{"formula": "hexagonal LaPd₆Ge₄", "sg": "P-6m2", "xc": "DFT-r2SCAN", "Ge 4s orbital occupancy per atom": 1.4, "occupied Ge 4s band center relative to the Fermi level [eV]": -9.26, "Ge 4p orbital occupancy per atom": 2.7, "occupied Ge 4p band center relative to the Fermi level [eV]": -3.94}
{"formula": "cubic NbRuCuSn", "sg": "F-43m", "xc": "DFT-r2SCAN", "Sn 5s orbital occupancy per atom": 1.2, "DOS-weighted average of E − E_VBM over occupied Sn 5s states [eV]": -8.91, "Sn 5p orbital occupancy per atom": 3.0, "DOS-weighted average of E − E_VBM over occupied Sn 5p states [eV]": -4.06}
{"formula": "tetragonal PrRhGe₃", "sg": "I4mm", "xc": "DFT-r2SCAN", "Ge 4p orbital occupancy per atom": 2.6, "occupied Ge 4p band center relative to the Fermi level [eV]": -3.63}
{"formula": "orthorhombic lithium orthothiostannate", "xc": "DFT-r2SCAN", "Sn 5s orbital occupancy per atom": 1.1, "DOS-weighted average of E − E_VBM over occupied Sn 5s states [eV]": -7.73, "Sn 5p orbital occupancy per atom": 2.0, "S 3p orbital occupancy per atom": 5.0, "DOS-weighted average of E − E_VBM over occupied S 3p states [eV]": -1.45}
{"formula": "orthorhombic BaCo₂In₃", "sg": "Cmcm", "xc": "DFT-r2SCAN", "In 5p orbital occupancy per atom": 2.6, "occupied In 5p band center relative to the Fermi level [eV]": -2.86}
{"formula": "tetragonal Ag₂InAlSe₄", "sg": "I-4", "xc": "r²SCAN+rVV10", "Se 4p orbital occupancy per atom": 4.7, "DOS-weighted average of E − E_VBM over occupied Se 4p states [eV]": -2.79}
{"formula": "tetragonal BaPdInGe₂", "sg": "I4mm", "xc": "DFT-r2SCAN", "In 5p orbital occupancy per atom": 2.2, "occupied In 5p band center relative to the Fermi level [eV]": -3.16, "Ge 4s orbital occupancy per atom": 1.6, "occupied Ge 4s band center relative to the Fermi level [eV]": -8.13, "Ge 4p orbital occupancy per atom": 2.9, "occupied Ge 4p band center relative to the Fermi level [eV]": -2.66}
{"formula": "monoclinic Sc₂ZnSi", "sg": "P2₁/m", "xc": "DFT-r2SCAN", "Sc 3d orbital occupancy per atom": 1.9, "occupied Sc 3d band center relative to the Fermi level [eV]": -1.47, "Zn 3d orbital occupancy per atom": 9.9, "occupied Zn 3d band center relative to the Fermi level [eV]": -7.34, "Si 3p orbital occupancy per atom": 3.7, "occupied Si 3p band center relative to the Fermi level [eV]": -2.56}
{"formula": "tetragonal Lu₃Ru₂Cu", "sg": "P4/mmm", "xc": "DFT-r2SCAN", "Lu 5d orbital occupancy per atom": 2.2, "occupied Lu 5d band center relative to the Fermi level [eV]": -2.19, "Lu 4f orbital occupancy per atom": 14, "occupied Lu 4f band center relative to the Fermi level [eV]": -4.17, "Ru 4d orbital occupancy per atom": 7.5, "occupied Ru 4d band center relative to the Fermi level [eV]": -1.78}
{"formula": "monoclinic MnCrS₄", "sg": "P2/m", "xc": "r²SCAN+rVV10", "Mn 3d orbital occupancy per atom": 5.3, "occupied Mn 3d band center relative to the Fermi level [eV]": -3.41, "Cr 3d orbital occupancy per atom": 4.8, "occupied Cr 3d band center relative to the Fermi level [eV]": -2.29, "S 3p orbital occupancy per atom": 4.5, "occupied S 3p band center relative to the Fermi level [eV]": -2.95}
{"formula": "K2CuCrS4", "sg": "Fddd", "xc": "r²SCAN+rVV10", "S 3p orbital occupancy per atom": 4.8, "occupied S 3p band center relative to the Fermi level [eV]": -3.04}
{"formula": "trigonal MnCuSb₂", "sg": "P-3m1", "xc": "DFT-r2SCAN", "Sb 5p orbital occupancy per atom": 3.7, "occupied Sb 5p band center relative to the Fermi level [eV]": -3.32}
{"formula": "tetragonal Mo₂CrGe", "sg": "P4₂/mmc", "xc": "DFT-r2SCAN", "Mo 4d orbital occupancy per atom": 5.3, "occupied Mo 4d band center relative to the Fermi level [eV]": -2.92, "Cr 3d orbital occupancy per atom": 5.0, "occupied Cr 3d band center relative to the Fermi level [eV]": -2.36, "Ge 4s orbital occupancy per atom": 1.2, "occupied Ge 4s band center relative to the Fermi level [eV]": -10.20}
{"formula": "monoclinic BaCdP₄O₁₂", "sg": "P2₁/c", "xc": "DFT-r2SCAN", "O 2p orbital occupancy per atom": 5.1, "DOS-weighted average of E − E_VBM over occupied O 2p states [eV]": -2.65}
{"formula": "orthorhombic HfNb₃", "sg": "Cmcm", "xc": "DFT-r2SCAN", "Hf 5d orbital occupancy per atom": 2.9, "occupied Hf 5d band center relative to the Fermi level [eV]": -1.62, "Nb 4d orbital occupancy per atom": 4.3, "occupied Nb 4d band center relative to the Fermi level [eV]": -1.63}
{"formula": "hexagonal BaAu₆In₄", "sg": "P-6", "xc": "DFT-r2SCAN", "In 5p orbital occupancy per atom": 2.3, "occupied In 5p band center relative to the Fermi level [eV]": -3.49}
{"formula": "Gd3Si2S8At", "sg": "C2/c", "xc": "DFT-r2SCAN", "At 6p orbital occupancy per atom": 5.2, "DOS-weighted average of E − E_VBM over occupied At 6p states [eV]": -1.00}
{"formula": "monoclinic Mg₂Pt₂In", "sg": "C2/c", "xc": "DFT-r2SCAN", "Pt 5d orbital occupancy per atom": 9.3, "occupied Pt 5d band center relative to the Fermi level [eV]": -3.39, "In 5s orbital occupancy per atom": 1.4, "occupied In 5s band center relative to the Fermi level [eV]": -6.12, "In 5p orbital occupancy per atom": 2.7, "occupied In 5p band center relative to the Fermi level [eV]": -3.51}
{"formula": "monoclinic nickel ultraphosphate", "sg": "P2₁/c", "xc": "r²SCAN+U", "Ni 3d orbital occupancy per atom": 8.1, "DOS-weighted average of E − E_VBM over occupied Ni 3d states [eV]": -1.62, "P 3p orbital occupancy per atom": 1.1, "DOS-weighted average of E − E_VBM over occupied P 3p states [eV]": -6.36, "O 2p orbital occupancy per atom": 4.9, "DOS-weighted average of E − E_VBM over occupied O 2p states [eV]": -3.60}
{"formula": "tetragonal Fe₄CuZn₄", "sg": "I4/mmm", "xc": "DFT-r2SCAN", "Fe 3d orbital occupancy per atom": 6.8, "occupied Fe 3d band center relative to the Fermi level [eV]": -2.65, "Cu 3d orbital occupancy per atom": 9.8, "occupied Cu 3d band center relative to the Fermi level [eV]": -3.34, "Zn 3d orbital occupancy per atom": 10, "occupied Zn 3d band center relative to the Fermi level [eV]": -7.61}
{"formula": "monoclinic Na₃CePu₂Se₆", "sg": "C2/m", "xc": "r²SCAN+rVV10", "Se 4p orbital occupancy per atom": 4.7, "DOS-weighted average of E − E_VBM over occupied Se 4p states [eV]": -2.87}
{"formula": "tetragonal C₁₄H₄N₂O₈Zn₂", "sg": "P4₂/mnm", "xc": "r²SCAN+rVV10", "Zn 3d orbital occupancy per atom": 9.9, "DOS-weighted average of E − E_VBM over occupied Zn 3d states [eV]": -3.75, "C 2p orbital occupancy per atom": 2.5, "DOS-weighted average of E − E_VBM over occupied C 2p states [eV]": -5.32, "O 2p orbital occupancy per atom": 4.8, "DOS-weighted average of E − E_VBM over occupied O 2p states [eV]": -2.84}
{"formula": "rhombohedral NpBrClF", "sg": "R3m", "xc": "r²SCAN+rVV10", "Np 6d orbital occupancy per atom": 1.1, "DOS-weighted average of E − E_VBM over occupied Np 6d states [eV]": -4.81, "Np 5f orbital occupancy per atom": 4.2, "DOS-weighted average of E − E_VBM over occupied Np 5f states [eV]": -0.15, "Br 4p orbital occupancy per atom": 5.3, "DOS-weighted average of E − E_VBM over occupied Br 4p states [eV]": -2.84}
{"formula": "TaWTe4", "sg": "Cm", "xc": "r²SCAN+rVV10", "Te 5p orbital occupancy per atom": 4.1, "occupied Te 5p band center relative to the Fermi level [eV]": -3.10}
{"formula": "orthorhombic PrCo₂Al₈", "sg": "Pbam", "xc": "DFT-r2SCAN", "Pr 5d orbital occupancy per atom": 2.5, "occupied Pr 5d band center relative to the Fermi level [eV]": -2.92, "Co 3d orbital occupancy per atom": 8.1, "occupied Co 3d band center relative to the Fermi level [eV]": -2.17, "Al 3p orbital occupancy per atom": 2.1, "occupied Al 3p band center relative to the Fermi level [eV]": -3.99}
{"formula": "trigonal Sr₃P₆O₆N₈", "sg": "P-3", "xc": "DFT-r2SCAN", "P 3p orbital occupancy per atom": 1.4, "DOS-weighted average of E − E_VBM over occupied P 3p states [eV]": -6.71, "O 2p orbital occupancy per atom": 5.1, "DOS-weighted average of E − E_VBM over occupied O 2p states [eV]": -3.59, "N 2p orbital occupancy per atom": 4.5, "DOS-weighted average of E − E_VBM over occupied N 2p states [eV]": -3.74}
{"formula": "tetragonal FeIrAl₂", "sg": "P4/mmm", "xc": "DFT-r2SCAN", "Fe 3d orbital occupancy per atom": 6.9, "occupied Fe 3d band center relative to the Fermi level [eV]": -2.18, "Ir 5d orbital occupancy per atom": 8.2, "occupied Ir 5d band center relative to the Fermi level [eV]": -3.53, "Al 3p orbital occupancy per atom": 2.3, "occupied Al 3p band center relative to the Fermi level [eV]": -4.54}
{"formula": "orthorhombic Sr₂CuAuAl₄", "sg": "Amm2", "xc": "DFT-r2SCAN", "Cu 3d orbital occupancy per atom": 9.7, "occupied Cu 3d band center relative to the Fermi level [eV]": -3.72, "Au 5d orbital occupancy per atom": 9.6, "occupied Au 5d band center relative to the Fermi level [eV]": -5.88, "Al 3p orbital occupancy per atom": 2.6, "occupied Al 3p band center relative to the Fermi level [eV]": -2.70}
{"formula": "trigonal RbPbIrCl₆", "sg": "P-31c", "xc": "r²SCAN+rVV10", "Rb 4p orbital occupancy per atom": 6.0, "DOS-weighted average of E − E_VBM over occupied Rb 4p states [eV]": -10.07, "Pb 6s orbital occupancy per atom": 2.0, "DOS-weighted average of E − E_VBM over occupied Pb 6s states [eV]": -6.98, "Pb 6p orbital occupancy per atom": 1.2, "Ir 5d orbital occupancy per atom": 7.4}
{"formula": "paralaurionite (lead chloride hydroxide)", "xc": "r²SCAN+rVV10", "Pb 6s orbital occupancy per atom": 1.9, "DOS-weighted average of E − E_VBM over occupied Pb 6s states [eV]": -5.55, "Pb 6p orbital occupancy per atom": 1.0, "DOS-weighted average of E − E_VBM over occupied Pb 6p states [eV]": -2.88, "O 2p orbital occupancy per atom": 4.9, "DOS-weighted average of E − E_VBM over occupied O 2p states [eV]": -3.40}
{"formula": "orthorhombic Na₂Ga₂GeSe₆", "sg": "Fdd2", "xc": "r²SCAN+rVV10", "Se 4p orbital occupancy per atom": 4.6, "DOS-weighted average of E − E_VBM over occupied Se 4p states [eV]": -1.86}
{"formula": "triclinic C₁₈H₁₄F₂N₂Si", "sg": "P-1", "xc": "r²SCAN+rVV10", "N 2p orbital occupancy per atom": 3.2, "DOS-weighted average of E − E_VBM over occupied N 2p states [eV]": -4.36, "H 1s orbital occupancy per atom": 0.7, "DOS-weighted average of E − E_VBM over occupied H 1s states [eV]": -5.35, "Si 3p orbital occupancy per atom": 1.2, "DOS-weighted average of E − E_VBM over occupied Si 3p states [eV]": -4.75}